NbVNi6 (C2/m), -1% uniaxial strain along [001] by PBEsol => lattice constant a 8.076 Å, lattice constant b 3.553 Å, lattice constant c 6.995 Å, density 9.100 g/cm³, mean distance to the nearest neighbour 2.466 Å, shortest distance from Nb to its first shell of neighbours 2.540 Å